| Formula | Symmetry | Case | Functional | Relaxed interlayer spacing d_1,2 (layers numbered from the top) [Å] | Relaxed interlayer spacing d_2,3 (layers numbered from the top) [Å] | Relaxed interlayer spacing d_3,4 (layers numbered from the top) [Å] |
|---|---|---|---|---|---|---|
| Ag | Fm-3m | free-standing 2.37 nm thick (111) film, 10 ML thick | r2SCAN | 2.358 | 2.346 | 2.355 |